At the rev-vdW-DF2 level, NH2 adsorbed on Si-terminated tetragonal WSi2(112) (1.24 nm² of surface per periodic cell) (remark: the surface itself rearranges) shows a Φ at 4.8 adsorbates per nm² of 3.34 eV, an average net Bader charge on each adsorbate at 4.8 nm^-2 of -0.75 e, a Φ at 6.4 adsorbates per nm² of 3.06 eV, an average net Bader charge on each adsorbate at 6.4 nm^-2 of -0.75 e, a Φ at 7.2 adsorbates per nm² of 2.94 eV and an average net Bader charge on each adsorbate at 7.2 nm^-2 of -0.76 e. According to rev-vdW-DF2, the reaction BH3* + Cl* → BH2* + HCl* on Ru(0001) (remark: this method missed its lab check; no saddle, and the path may rise further) has a barrier along the proposed path, relative to the separately adsorbed reactants of 2.18 eV.